First-principles data

Mg₈Fe₂O₁₁ (P1̄, No. 2); r2SCAN; net moment per magnetic atom with spins free to turn: 0.00 μB
CaMnIrO₆ (P3̄1c, No. 163); r2SCAN; net moment per magnetic atom with spins free to turn: 0.00 μB
Sc₃MoO₆ (R3̄, No. 148); r2SCAN+U; net moment per magnetic atom with spins free to turn: 0.00 μB
MnTcO₃ (R3̄, No. 148); r2SCAN+U; net moment per magnetic atom with spins free to turn: 1.00 μB